Simulation summary

1. intermetallic ZrScIr3In2 in Pm: HSE06 (remark: doubtful: it includes the strain energy of another functional's geometry) formation energy referenced to the R3m phases of Sc2Ir3In2 and Zr2Ir3In2 4.049 meV/atom
2. intermetallic PtAu2Zn in P4/mmm, Ni incorporated on the Au sublattice (Ni_Au), on 1 of 16 sublattice sites: r2SCAN near-Fermi-level density of states (DOS, window half-width ≈ 0.4 eV) 0.228 states/eV per atom